Compound & System & Functional & Remark & Log10 of the backward rate constant in s⁻¹ (300 °C, per site at unit coverages) \\
\hline
reaction Ru(CH3CH)Cp(CO)2* → RuCp(CO)2* + CH3CH* on Ru(10-11) & - & harmonic transition-state theory on optB88-vdW//rev-vdW-DF2 & the same calculation in rev-vdW-DF2 missed its lab check on barriers; a lower path, on which other bonds change too, may exist & 7.6 \\
the reaction Al(hfac)(CH3)2* → Al(CH3)2* + hfac* on Al/Cu-terminated θ-CuAl2(101) & hfac: hexafluoroacetylacetonate & harmonic transition-state theory on RPBE//rev-vdW-DF2 & the surface itself rearranges; no saddle, and the path may rise further & 13.1 \\
the reaction SiH4* → SiH3* + H* on Mo(321) precovered with 5.4 Si per nm² & 1.11 nm² cell & harmonic transition-state theory on RPBE//rev-vdW-DF2 & an adsorbed state may be short-lived & 5.7 \\
reaction Si2H6* → 2 SiH3* on Si-terminated tetragonal MoSi2(112) precovered with 1.8 C6H6 per nm² & 1.65 nm² cell & harmonic transition-state theory on rev-vdW-DF2 & this method missed its lab check on clean surfaces' barriers; an adsorbed state may be short-lived & -2.7 \\